Computed values

| crystal | system | theory | remark | result |
|---|---|---|---|---|
| rutile TiO2 with 1 Be for Ti and 1 W for Ti in 8 formula units | lowest arrangement found, stress-free, space group P1 | DD-PBE0 on r2SCAN+rVV10 geometries | not checked against measurements; the rutile cell is partly reconstructed | calculated bandgap 3.66 eV |
| Sc/Nb co-substituted Pca2₁ Hf0.5Zr0.5O2 (Sc on 12.5% of cation sites, Nb on 12.5% of cation sites) | stress-free, one quasi-random Hf12Zr12Sc4Nb4O64 cell, lowest unconstrained path found for polarization reversal in 32 formula units | HSE06 on r2SCAN+rVV10 geometries | - | calculated bandgap (at the transition state) 4.72 eV |
| 4-layer WSe2 film with an AbA/BcB/AbA/BaB stacking sequence | sites lettered from the bottom, anions in capitals | rev-vdW-DF2 | not checked against measurements | calculated bandgap 1.08 eV |
| polar orthorhombic (Pca21) ZrO2 with Te on 12.5% of the cation sites | stress-free, one quasi-random Zr28Te4O64 cell | DFT (LDA) | not checked against measurements | calculated bandgap (counting any defect levels) 2.94 eV |
| antiparallel bilayer SnSe2 with AbC AcB stacking | sites lettered from the bottom, anions in capitals | r2SCAN+rVV10 | not checked against measurements | calculated bandgap 0.96 eV |
| anion-substituted WZ GaN ([As] = 8.33% of anions) | stress-free, Ga48N44As4 cell, lowest unconstrained path found for polarization reversal in 48 formula units | HSE06 on r2SCAN+rVV10 geometries | - | calculated bandgap (at the transition state) 2.43 eV |
| monoclinic (P21/c) Hf0.5Zr0.5O2 with Y on 6.25% of the cation sites and compensating vacancies on 1.56% of the O sites | clamped to the polar phase's (111) plane at 0% biaxial strain, in its own lowest orientation, one quasi-random Hf15Zr15Y2O63 cell | HSE06 on r2SCAN+rVV10 geometries | not checked against measurements; the monoclinic phase is strongly distorted | calculated bandgap (counting any defect levels) 5.41 eV |
| polar orthorhombic (Pca21) Hf0.5Zr0.5O2 with Yb on 6.25% of the cation sites and compensating vacancies on 1.56% of the O sites | stress-free, one quasi-random Hf15Zr15Yb2O63 cell, uniform polarization reversal through the tetragonal structure | HSE06 on r2SCAN+rVV10 geometries | 4f levels left out | calculated bandgap (at the transition state) 5.36 eV |
| polar orthorhombic (Pca21) HfO2 with Lu on 6.25% of the cation sites and compensating vacancies on 1.56% of the O sites | stress-free, one quasi-random Hf30Lu2O63 cell | DFT-r2SCAN | not checked against measurements | calculated bandgap (counting any defect levels) 3.90 eV |
| (Ga, Ta):Hf0.5Zr0.5O2, antipolar orthorhombic Pbca, Ga/(all cations) = 3.12%, Ta/(all cations) = 3.12% | stress-free, one quasi-random Hf15Zr15GaTaO64 cell | HSE06 on r2SCAN+rVV10 geometries | not checked against measurements | calculated bandgap (counting any defect levels) 5.29 eV |
| Ba-substituted perovskite SrTiO3 (4 Ba on Sr sites per 8 formula units) | one quasi-random cell, (111) film at +2% biaxial strain, space group Cc | DD-PBE0 on r2SCAN+rVV10 geometries | not checked against measurements; for one orientation of the dopants | calculated bandgap 3.84 eV |
| anatase (TiO2)_16 containing 1 substitutional Sn at Ti positions | stress-free, space group P-4m2 | r2SCAN+rVV10 | not checked against measurements | calculated bandgap 2.59 eV |
| zincblende Ga0.75Sc0.25N with 2.08% La cation substitution | stress-free, one quasi-random Ga35Sc12LaN48 cell | HSE06 on r2SCAN+rVV10 geometries | this method missed its lab check | calculated bandgap (counting any defect levels) 3.25 eV |
| polar orthorhombic (Pca21) ZrO2 with Ge on 9.38% of the cation sites | stress-free, one quasi-random Zr29Ge3O64 cell | HSE06 on r2SCAN+rVV10 geometries | not checked against measurements; the polar phase is strongly distorted | calculated bandgap (counting any defect levels) 5.57 eV |
| rutile TiO2 with 1 Ti replaced by Sc and 1 by Ta in a supercell of 16 formula units | lowest arrangement found, stress-free, space group Fmm2 | DFT-PBEsol | not checked against measurements | calculated bandgap 1.93 eV |
| layered hexagonal (held flat) GaN with La on 16.7% of the cation sites | stress-free, one quasi-random Ga40La8N48 cell | DFT-PBEsol | the same calculation in HSE06 missed its lab check | calculated bandgap (counting any defect levels) 1.11 eV |
| Ti-site co-substituted α-PbO2-type TiO2 (1 Al + 1 V, 16-f.u. cell) | lowest arrangement found, stress-free, space group C2 | HSE06 on r2SCAN+rVV10 geometries | not checked against measurements; the α-PbO2-type cell's phonons weren't tested | calculated bandgap 3.61 eV |
| HfO2 in the tetragonal P42/nmc structure with Al replacing 12.5% of the cations, charge-balanced by vacancies on 3.12% of the O sites | clamped to the polar phase's (111) plane at 0% biaxial strain, in its own lowest orientation, one quasi-random Hf28Al4O62 cell | HSE06 on r2SCAN+rVV10 geometries | not checked against measurements; the tetragonal cell is distorted, and is tetragonal only on average | calculated bandgap (counting any defect levels) 5.91 eV |
| m-HfO2 (space group P21/c) with substitutional Gd at 6.25% and Sc at 6.25% of cation sites plus charge-compensating vacancies at 3.12% of O sites | stress-free, one quasi-random Hf28Gd2Sc2O62 cell | HSE06 on r2SCAN+rVV10 geometries | not checked against measurements; 4f levels left out | calculated bandgap (counting any defect levels) 5.50 eV |
| tetragonal (P42/nmc) Hf0.5Zr0.5O2 with Ti on 18.8% of the cation sites | stress-free, one quasi-random Hf13Zr13Ti6O64 cell | DFT-HSE06 | not checked against measurements; the tetragonal cell is distorted, and is tetragonal only on average | calculated bandgap (counting any defect levels) 4.91 eV |
| tetragonal (P42/nmc) HfO2 with Mg on 3.12% of the cation sites and compensating vacancies on 1.56% of the O sites | clamped to the polar phase's (111) plane at +2% biaxial strain, in its own lowest orientation, one quasi-random Hf31MgO63 cell | DFT-PBEsol | not checked against measurements; the tetragonal cell is distorted, and is tetragonal only on average | calculated bandgap (counting any defect levels) 4.10 eV |
| polar orthorhombic (Pca2_1) Hf0.5Zr0.5O2, La on 12.5% of cation sites, Ti on 6.25% of cation sites, compensating O vacancies on 3.12% of O sites | stress-free, one quasi-random Hf13Zr13La4Ti2O62 cell, uniform polarization reversal with the polar and spacer layers swapping roles | HSE06 on r2SCAN+rVV10 geometries | includes an atom's hop to another site | calculated bandgap (at the transition state) 4.36 eV |
| monoclinic (P21/c) ZrO2 with La on 6.25% of the cation sites and Ta on 6.25% of the cation sites | clamped to the polar phase's (001) plane at 0% biaxial strain, in its own lowest orientation, one quasi-random Zr28La2Ta2O64 cell | HSE06 on r2SCAN+rVV10 geometries | not checked against measurements | calculated bandgap (counting any defect levels) 5.12 eV |
| Hf0.5Zr0.5O2 in the tetragonal P42/nmc structure with Ba replacing 9.38% of the cations, charge-balanced by vacancies on 4.69% of the O sites | stress-free, one quasi-random Zr15Hf14Ba3O61 cell | DFT-HSE06 | not checked against measurements; the tetragonal cell is distorted, and is tetragonal only on average | calculated bandgap (counting any defect levels) 5.55 eV |
| orthorhombic Pca2₁ ZrO2 | (111) film at -3% biaxial strain, uniform polarization reversal with oxygen crossing the cation planes, through Pbcm | HSE06 on r2SCAN+rVV10 geometries | - | calculated bandgap (at the transition state) 5.63 eV |
| monolayer α-In2Se3 (tetrahedral side up) atop monolayer α-In2Se3 (tetrahedral side down) in the AbBcA BaCcB arrangement | under a vertical pressure of 8 GPa, sites lettered from the bottom, anions in capitals | optB86b-vdW | not checked against measurements; rough, as the gap is nearly or fully closed; a layer's own planes slip at some shifts, so it may keep its form only by symmetry; the stacking is a saddle in r2SCAN+rVV10 once the layers' own planes may shear | calculated bandgap 0.03 eV |
| tetragonal ZrO2 in P42/nmc with Ge at 3.12% of the cation sites and uncompensated O vacancies at 3.12% of the O sites | stress-free, one quasi-random Zr31GeO62 cell | DFT-HSE06 | not checked against measurements | calculated bandgap (counting any defect levels) 2.13 eV |
| rock salt GaN with Y on 4.17% of the cation sites | stress-free, one quasi-random Ga46Y2N48 cell | DFT-r2SCAN | the same calculation in HSE06 missed its lab check | calculated bandgap (counting any defect levels) 1.00 eV |
| wurtzite Al0.67Sc0.33N with Ga on 8.33% of the cation sites | (0001) film at +2% biaxial strain, one quasi-random Al28Sc16Ga4N48 cell | DFT-PBEsol | the same calculation in HSE06 missed its lab check | calculated bandgap (counting any defect levels) 2.67 eV |
| polar orthorhombic (Pca21) Hf0.5Zr0.5O2 with Ge on 18.8% of the cation sites | stress-free, one quasi-random Hf13Zr13Ge6O64 cell | DFT-PBEsol | not checked against measurements; the polar phase is strongly distorted | calculated bandgap (counting any defect levels) 3.58 eV |
| zincblende Zn0.67Mg0.33O with 8.33% Be cation substitution | stress-free, one quasi-random Zn28Mg16Be4O48 cell | HSE06 on r2SCAN+rVV10 geometries | this method missed its lab check | calculated bandgap (counting any defect levels) 3.47 eV |
| rocksalt-structured GaN with 25% of its cation sites taken by Mg and 25% by Hf | stress-free, one quasi-random Ga24Mg12Hf12N48 cell | HSE06 on r2SCAN+rVV10 geometries | this method missed its lab check | calculated bandgap (counting any defect levels) 3.00 eV |